Computed values

Calculations on a single F atom on a freestanding 1H-MoS2 monolayer with one S vacancy in the top surface with RPBE-D3(0) on r2SCAN+rVV10 geometries (remark: barely checked against measurements) yield an E(host) + E(free atom) − E(host + atom) at the lowest-energy site of 3.97 eV, a deepest-site energy referenced to half the gas-phase F2 energy, negative if favorable of -2.99 eV and a deepest-site energy referenced to an adatom on the defect-free sheet of -2.53 eV. Calculations on the product complex for the gas-phase ligand-exchange reaction WO2Cl2 + SiH(CH3)3 → WH(O)2Cl + SiCl(CH3)3 (singlet) with ωB97X-D3(BJ) yield a distance between the W and Cl atoms whose bond is broken in the reaction of 2.83 Å, a Mayer bond order (MBO) of the W–Cl bond cleaved during the reaction of 0.26, a distance between the Si and H atoms whose bond is broken in the reaction of 3.71 Å, a Mayer bond order (MBO) of the Si–H bond cleaved during the reaction of 0.00, a separation of the tungsten and hydrogen atoms between which the reaction forms a bond of 1.72 Å and a MBO(W–H) for the bond formed during the reaction of 0.97. Calculations on an O atom (bonded to C and Si, and to Zr of the surface) of intact adsorbed SiMe3(OMe) on bare (-111) surface of monoclinic ZrO2 (coverage 0.75 per nm²) with PBEsol ΔSCF on r2SCAN+rVV10 geometries (remark: not checked against measurements; at best metastable, as a reacted form is lower) yield a core-level O 1s binding-energy shift (relative to O bonded to C and Si in gaseous SiMe3(OMe)) of 0.47 eV. With DFT (r2SCAN), we obtain for the vacancy-calcium pair (Va_O–Ca_Al) in α-Al2O3 (charge -1, atom: O with 3 Al at 1.79 to 1.91 Å and 1 Ca at 2.10 Å, 2.1 Å from the defect) (remark: the vacancy's electrons may be shared out unevenly) a net Bader charge on O in the ground state of -1.62 e and a change in O Bader charge relative to the perfect crystal of 0.05 e. Calculations on the reaction O-Cu(acac)* + H2O → O-Cu(OH)* + Hacac (co-reactant's ligand exchange; following O-H* + Cu(acac)2 → O-Cu(acac)* + Hacac; the grafted Cu is bonded to one O of the surface) on alpha-cristobalite SiO2 (101) surface, single silanol coverage 4.9 /nm² (1.63 nm² cell) with HSE06-D3(BJ)//r2SCAN+rVV10 (remark: r2SCAN+rVV10 missed its lab check on barriers; a higher saddle may lie on the way; the saddle may be that of another motion) yield an activation energy from the adsorbed state of 1.21 eV, an ETS − E(separated reactants) of 0.31 eV, a reverse activation barrier measured from the adsorbed final state of 0.08 eV and an overall activation energy, largest rise from any state to a later one, with desorption included of 1.89 eV. With optB86b-vdW, we obtain for a bilayer of MoSiGeN4 (N-Si-N-Mo-N-Ge-N from the bottom) on MoSiGeN4 (N-Ge-N-Mo-N-Si-N from the bottom) in AbBcBbA BcCaCcB stacking (sites lettered from the bottom, anions in capitals) (remark: not checked against measurements) a VBM energy with the top-side vacuum level set to zero of -5.734 eV and a CBM vs. vacuum (top surface) of -4.540 eV. With DFT (r2SCAN), we obtain for an O atom (bonded to 1 In and 2 Ga at 1.83 to 2.12 Å) in non-crystalline In–Ga–Zn oxide with [In]:[Ga]:[Zn] = 2:3:1 (defect-free, quenched sample 3) (remark: such values missed their lab check; a learned potential made the glass) a nuclear quadrupole coupling constant C_Q of ¹⁷O of 5.75 MHz and a ηQ of 0.48. With DFT (r2SCAN), we obtain for W substituting for Ir at the Σ5 (310)[001] symmetric tilt grain boundary in IrAl with the CsCl structure (one solute atom per 0.85 nm²) (remark: not checked against measurements) an energy change on moving the solute from a substitutional site in bulk IrAl to the most stable segregation site of -0.42 eV. With HSE06 on r2SCAN geometries, we obtain for a Zn atom (bonded to 4 O at 1.88 to 2.04 Å) in a-InZnO (In:Zn = 1:1) (defect-free, quenched sample 7) (remark: such values missed their lab check; a learned potential made the glass) a C_Q(⁶⁷Zn) of -20.6 MHz. With BEEF-vdW on rev-vdW-DF2 geometries, we obtain for an ordered monolayer of the phosphonic acid C12H27O3P (R-PO(OH)2 → RPO3H* + H*, R = dodecyl, H* on a surface anion) on bare (10-10)-oriented AlN surface (2.59 molecules per nm², 2 per cell) (remark: not checked against measurements; protons moved, so the layer isn't quite the equation's product) a ΔE_rxn per molecule (vs uncoated surface + gas, negative if favourable) of -6.93 eV. Calculations on the reactant-side complex along the gas-phase abstraction path from Ta(CH3)3Cl2 + CH3 to Ta(CH2)(CH3)2Cl2 + CH4 (doublet) with ωB97X-D3(BJ) yield a distance between the C and H atoms whose bond is broken in the reaction of 1.10 Å, a Mayer bond order (MBO) of the C–H bond cleaved during the reaction of 0.95, a separation of the carbon and hydrogen atoms between which the reaction forms a bond of 2.91 Å and a MBO(C–H) for the bond formed during the reaction of 0.00. With HSE06+D3(BJ)//r2SCAN+rVV10, we obtain for a single Cl adatom on monolayer MoSe2 (remark: not checked against measurements) a ΔE_ads from the free atom (negative = exothermic) of -0.988 eV. Calculations on the reaction GeCl2(g) + Cl* → GeCl3* (insertion in a surface bond) at a surface Ge atom on Cl-covered Ge(001)-2×1 (2.56 nm² cell) with ωB97M-V//r2SCAN+rVV10 with a CCSD(T) cluster correction (remark: not checked against measurements) yield an adsorption energy of the reactant before it reacts (negative values mean binding) of -0.33 eV and a reaction energy from separated reactants to product of -0.92 eV. With rev-vdW-DF2 with HSE06 band edges, we obtain for a potassium dopant on an aluminum site (K_Al) in Al4Sb3As [P-43m, no. 215] (an ordered alloy, with the pure elements as reservoirs) (remark: not converged with the cell's size; not checked against measurements) a defect formation energy with EF halfway between the VBM and CBM of 2.33 eV and a preferred defect charge q with the electron chemical potential at mid-gap of -1 e. Calculations on an O vacancy near the (0001)-oriented 4H-SiC/Al2O3 interface (0.8 Å into the amorphous Al2O3 from interface 1, the Si face, (0001), of 4H-SiC against Al2O3, total charge +2, reaction: H in the O vacancy + H on a nearby anion → the vacancy + H2) with r2SCAN + harmonic transition-state theory (remark: one path at one site in one model; only H's modes are counted, with one too many at the saddle; no tunnelling; not checked against measurements) yield a KIE (kH/kD) of the forward reaction at 125 °C of 3.1, a KIE (kH/kD) of the forward reaction at 400 °C of 1.8, a kinetic isotope effect on the reverse rate constant, kH/kD, at 125 °C of 1.6 and a kinetic isotope effect on the reverse rate constant, kH/kD, at 400 °C of 1.4. With harmonic transition-state theory on optB88-vdW//rev-vdW-DF2, we obtain for the reaction N2H4* → 2 NH2* on Ru(10-15) precovered with 2.4 Me-amd per nm² (1.69 nm² cell, Me-amd: N,N'-dimethylacetamidinate) (remark: the same calculation in rev-vdW-DF2 missed its lab check on clean surfaces' barriers; any barrier to entering the layer is left out) a log₁₀ of the reaction probability per gas-surface collision at 300 °C, without blocking by the layer of 0.0.